First-principles data

Task: estimate the DFT (r2SCAN) result for cubic HoPd3S4 [Pm-3n].
Answer: formation energy from the elements -1.0 eV per atom

Q: What does DFT (r2SCAN) give for trigonal CdIr2O6 [P-31m]?
A: The formation energy from the elements is -0.9 eV per atom.